Computed values

Crystal  System  Functional  Remark  Result
interstitial Si near the interface of HfO2/SiO2 on Si(001)  1.3 Å into the amorphous HfO2 from interface 2, the first interface of SiO2 with HfO2, bonded to 1 Hf + 3 O at charge +2, bonded to 3 O + 1 Si at charge 0  HSE06  one site in one model; includes a wider rearrangement of the stack; its depth differs with its charge; this method missed its lab check; includes rebonding  vertical level above valence band of Si (charge +2 to +1) 1.89 eV; relaxation energy after the vertical transition (charge +2 to +1) 0.89 eV; mass-weighted displacement ΔQ between the charge states (+2/+1) 3.7 amu^½ Å
a Si vacancy near the interface of Hf0.5Zr0.5O2/SiO2 on Si(001)  1.7 Å into the Si from interface 1, the upper (001) face of Si against SiO2, at a site bonded to 4 Si  HSE06  one site in one model; one charge is only metastable; a nearby site is lower; a lower state of another sort isn't counted; the defect moves or rebonds away from this site; includes a wider rearrangement of the stack; this method missed its lab check; includes rebonding  vertical level above valence band of Si (charge +1 to 0) 0.95 eV; relaxation energy after the vertical transition (charge +1 to 0) 1.10 eV; mass-weighted displacement ΔQ between the charge states (+1/0) 12.5 amu^½ Å
B at an interstitial site near the interface between (001)-oriented silicon and its SiO2 overlayer in model 2  0.6 Å into the Si from interface 1, bonded to 2 O + 1 Si at charge +1, bonded to 2 O + 1 Si at charge -1  HSE06  one site in one model; includes a wider rearrangement of the stack; not converged with the cell's size; this method missed its lab check  vertical level above valence band of Si (charge +1 to 0) 0.53 eV; relaxation energy after the vertical transition (charge +1 to 0) 0.18 eV; vertical level above valence band of Si (charge 0 to +1) 0.11 eV; relaxation energy after the vertical transition (charge 0 to +1) 0.24 eV; mass-weighted displacement ΔQ between the charge states (+1/0) 2.5 amu^½ Å